Calculated properties

SrMoF₆ in #225
functional: r2SCAN+U
ρ: 2.95 g/cc
energy relative to competing phases: -5 meV atom⁻¹

YB6 in Pm-3m
functional: r2SCAN
ρ: 3.73 g/cc
cohesive energy: 6.36 eV atom⁻¹
total density of states (TDOS) at EF: 0.11 per eV per atom
measured: density = 3.64 g/cm³ (CaB6 type, prepared by boron carbide method)

RbPt₂O₃ in #166
functional: PBE
ΔHf: -0.73 eV atom⁻¹

N₂H₈S₂O₅ in #1
functional: r2SCAN+D4
calculated smallest direct band-gap energy Eg,dir: 4.20 eV

CoGeSe₃ in #132
functional: r2SCAN
average volume per atom: 25.1 Å^3/atom

Na2HgF6 in Fm-3m
functional: r2SCAN
ρ: 4.60 g/cc
cohesive energy: 2.65 eV atom⁻¹

CePt₂Be₂ in #164
functional: PBE
site magnetic moment (max.): 0.40 μB
saturation magnetisation μ_0M_s: 0.06 T
absolute spin polarisation at the Fermi level: 58 %
lowest energy among non-FM spin configurations, referenced to FM: 0.0 meV per magnetic atom

InSn2Br5 in I4/mcm
functional: r2SCAN+rVV10
ρ: 5.12 g/cc
energy relative to competing phases: 0 meV atom⁻¹
cohesive energy: 2.94 eV atom⁻¹

Tm₂SeS₂ in #5
functional: HSE06
remark: 4f levels left out
calculated bandgap energy: 3.13 eV

Ni6U2O11 in P4/mmm
functional: r2SCAN+U
magnetic moment per atom: 0.00 μ_B/atom

NaVSi₂O₆ in #60
functional: r2SCAN+U
ferromagnetic stabilization energy at fixed geometry: -10.3 meV per magnetic atom
change in the magnetic energy difference (antiparallel minus parallel) per 1% volume increase: 1.95 meV per magnetic atom
(V_↑↑ − V_↑↓)/V_↑↓: 0.23 %
FM/AFM ratio of local magnetic moment magnitudes: 1.01
absolute change in E_AFM − EFM at ΔV/V = +1%: 1.95 meV per magnetic atom
magnitude of the critical volume strain for the energy crossover of the two magnetic orderings: 4.1 %

CoAlSi in #62
functional: PBEsol
ρ: 4.86 g/cc
total density of states (TDOS) at EF: 0.19 per eV per atom

KGdCuI₅ in #15
functional: r2SCAN+rVV10
site magnetic moment (max.): 7.00 μB
saturation magnetisation μ_0M_s: 0.26 T
lowest energy among non-FM spin configurations, referenced to FM: 0.0 meV per magnetic atom

Na₂CuAs in #194
functional: r2SCAN
ΔHf: -0.36 eV atom⁻¹

Cu₂O₃ in #167
functional: r2SCAN+rVV10
site magnetic moment (max.): 0.83 μB
saturation magnetisation μ_0M_s: 0.00 T
lowest energy among non-FM spin configurations, referenced to FM: -137 meV per magnetic atom

Na4Ba3V4O15 in R-3m
functional: r2SCAN+U
calculated bandgap energy: 3.22 eV